{"compound": "Bi₄CdZnO₁₂", "space_group": "Pm, monoclinic", "system": "-1.6% biaxial strain in the (100) plane", "method": "PBE", "longest Zn–neighbour distance in the first coordination sphere [Å]": 2.316, "out-of-plane strain ε⊥ for the (100) orientation [%]": 1.296}
{"compound": "Zn₃MgTe₄", "space_group": "Amm2, orthorhombic", "system": "+0.75% biaxial strain in the (001) plane", "method": "r2SCAN", "longest Zn–neighbour distance in the first coordination sphere [Å]": 2.693, "out-of-plane strain ε⊥ for the (001) orientation [%]": -0.871}